{"compound": "amorphous In-Ga-Zn oxide (In:Ga:Zn = 1:1:4)", "system": "O atom (bonded to 2 In and 2 Zn; 3.34 Å from the defect) at interstitial H (charge -1; as a hydroxyl; nearest metals Ga at 2.5 Å, Zn at 2.6 Å, Zn at 2.6 Å, Zn at 2.9 Å and Ga at 2.9 Å)", "method": "r2SCAN", "remark": "such values missed their lab check; a learned potential made the glass; it may ionize in a larger cell; metals trap two of the electrons, and in HSE06 such forms are almost never as stable as charge +1; the sign means little, as η is near 1", "C_Q (e²qQ/h) of ¹⁷O [MHz]": 2.06, "electric field gradient asymmetry parameter": 0.90}
{"compound": "α-cristobalite SiO2(101) with 4.9 Q3 silanols (single Si-OH) per nm²", "system": "reaction O-Mg(C5H5)* + O3 → O-Mg(C5H5O3)* (oxidant's insertion; following O-H* + MgCp2 → O-Mg(C5H5)* + CpH; the grafted Mg is bonded to one O and one OH of the surface), slab model with a 1.63 nm² lateral cell", "method": "HSE06-D3(BJ)//r2SCAN+rVV10", "remark": "not checked against measurements; other bonds change too", "reaction energy ΔE, separated reactants → product [eV]": -2.94}
{"compound": "hydroxylated monoclinic HfO2(-111) with terminal and bridging OH densities of 2.3 and 2.3 nm⁻² respectively", "system": "ordered monolayer of the aminosilane C14H16F17NSi (O-H* + R-SiMe2(NMe2) → O-SiMe2R* + HNMe2, R = 1H,1H,2H,2H-perfluorodecyl), 1-molecule cell, 2.29 molecules/nm²", "method": "optB88-vdW on rev-vdW-DF2 geometries", "remark": "not checked against measurements", "monolayer formation energy per molecule from the uncoated substrate and the vapor (negative values favorable) [eV]": -2.09}
{"compound": "diamond cubic elemental silicon", "system": "substitutional Ge complexed with C at an interstitial site, spin-polarized, total moment 1 μB at charge state +1 and 0 μB at charge state 0", "method": "HISS", "remark": "this method missed its lab check", "ε(0/+) − E_v [eV]": 0.51, "E_c − ε(0/+) [eV]": 0.91}
{"compound": "cubic gallium monoarsenide", "system": "As-site O complexed with Ga-site Si, charge -1, spin 1/2, about Cs symmetry, nucleus: Si with 1 O at 1.60 Å and 3 As at 2.37 to 2.50 Å, part of the defect, 3.8 Å from the atom with the most spin", "method": "HSE06", "remark": "this charge is never the stable one; rough, as it's sensitive to the k-mesh; the isotropic part lacks core polarization", "isotropic HFCC of ²⁹Si [MHz]": 0.50, "anisotropic part b of the silicon-29 hyperfine interaction (where A∥ = a + 2b) [MHz]": 0.13}
{"compound": "regular O atom near the interface of amorphous SiO2 on rutile SnO2(101)", "system": "3.7 Å into the amorphous SiO2 from interface 1, total charge +1, reaction: O-H → H on another O, sought towards the channel's middle", "method": "HSE06 + transition-state theory with a kT/h prefactor", "remark": "one path at one site in one model; a higher saddle may be missing; the reactants have a lower arrangement; not checked against measurements", "base-10 logarithm of the zero-point-corrected forward rate in s⁻¹ at 125 °C": 5.8, "base-10 logarithm of the zero-point-corrected forward rate in s⁻¹ at 400 °C": 9.0}
{"compound": "otherwise hydrogen-covered diamond (110) surface", "system": "reaction PH2* → PH* + H* (decomposition of an adsorbed fragment; the group's H moves to a surface C atom that is bonded to its site) at two bonded surface atoms (C-PH2 and bare C), simulation box cross-sectional area: 1.07 nm2", "method": "HSE06-D3(BJ)//r2SCAN+rVV10", "remark": "r2SCAN+rVV10 missed its lab check on barriers", "E_a [eV]": 0.74, "activation energy of the backward reaction [eV]": 1.47}
{"compound": "a shorted capacitor of polar (Pca21) Hf0.5Zr0.5O2 (001) between O-ended IrO2(100) electrodes", "system": "8 cation planes thick, ordered alloy, rutile IrO2 strained to fit the film, abrupt single-domain model, polarization counted from cubic fluorite, with 1 O removed for each outermost cation at its top interface, polarized away from the top interface", "method": "RPBE on r2SCAN+rVV10 geometries", "remark": "not checked against measurements; an electrode reconstructed; the reference film became distorted at an interface", "top-interface n-type SBH change from its stoichiometric value [eV]": -1.09}
{"compound": "corundum (aluminum(III) oxide)", "system": "Al-site Y complexed with Al-site Zn, energetically preferred configuration in each charge state", "method": "HSE06", "remark": "the supercell may bias an open shell's anisotropy; not checked against measurements", "ΔE_f (q = +1, E_F = E_VBM) at a hydrostatic volume change ΔV/V_0 = -1.5% [meV]": 470, "ΔE_f (q = +1, E_F = E_VBM) at a hydrostatic volume change ΔV/V_0 = +1.5% [meV]": -465, "change in defect formation energy at -2% biaxial strain in the (001) plane for charge state +1, with the Fermi level at the VBM [meV]": 1245, "change in defect formation energy at +2% biaxial strain in the (001) plane for charge state +1, with the Fermi level at the VBM [meV]": -1045, "change in defect formation energy at -1% strain under uniaxial stress along [100] for charge state +1, most favorable orientation, Fermi level at the VBM [meV]": 185, "change in defect formation energy at +1% strain under uniaxial stress along [100] for charge state +1, most favorable orientation, Fermi level at the VBM [meV]": -221}
{"compound": "CH3O adsorbed at Ru(10-15) with 2.4 nm⁻² of pre-adsorbed Me-amd", "system": "1.69 nm² cell, Me-amd: N,N'-dimethylacetamidinate", "method": "RPBE//rev-vdW-DF2", "remark": "the same calculation in rev-vdW-DF2 missed its lab check on clean surfaces; the clean surface's cell may differ in width", "adsorption energy difference from the bare surface (positive if weaker) [eV]": 1.45}
{"compound": "4-atom Zn cluster on the bare InP(110) surface", "system": "lowest-energy structure lying parallel to the surface", "method": "r2SCAN+rVV10", "remark": "the flat form isn't level", "shortest Zn-Zn distance in the cluster [Å]": 2.52, "d_min to surface P [Å]": 2.37, "q_B(cluster) [e]": 0.70, "Hirshfeld-partitioned net spin moment on the supported cluster [Bohr magnetons]": 0.0, "adhesion energy of the cluster to the support, without cluster relaxation energy (positive = attractive) [eV]": 4.09}
{"compound": "Hf (hafnium metal)", "space_group": "P63/mmc, hexagonal", "system": "substitutional Rh", "method": "r2SCAN", "remark": "not checked against measurements", "Rh defect formation energy (reference: elemental bulk Rh) [eV]": -0.49}
{"compound": "free-standing Hf0.5Zr0.5O2 slab (parent phase: polar orthorhombic Pca21, orientation: (010), cation layers: 6)", "system": "polarized along c, alternating planes of hafnium and zirconium, 2 oxygen per 27 Å² of each face exchanged one-to-one for NH", "method": "LDA on r2SCAN+rVV10 geometries", "remark": "not checked against measurements; sensitive to the arrangement of H", "magnitude of the vacuum-level offset between the two faces [eV]": 0.02}
{"compound": "the reaction cyclo[CH2CH2CH2CH2CH2CH2CH2CH]* → cyclo[CH2CH2CH2CH2CH2CH2CHCH]* + H* on Al/Cu-terminated η2-CuAl(001) (axes b < c < a)", "method": "r2SCAN+rVV10//rev-vdW-DF2", "remark": "not checked against measurements", "reaction energy for separately adsorbed reactants and products [eV]": 0.30}
{"compound": "Al3N4Y", "space_group": "Cm, monoclinic", "system": "Al-site Pb, chemically ordered alloy, 2a site, 4 N neighbors, mean bond length 1.96 Å", "method": "r2SCAN with HSE06 band edges", "remark": "this method missed its lab check", "maximum stable charge state [e]": 1}
{"compound": "AlH(CH3)2F + RuF4 → Ru(CH3)F4 + AlH(CH3)F reaction with all species adsorbed on Al/Ru-terminated RuAl(110)", "method": "optB88-vdW//rev-vdW-DF2", "remark": "this method puts whole depositions too far uphill", "reaction energy for separately adsorbed reactants and products [eV]": -0.48}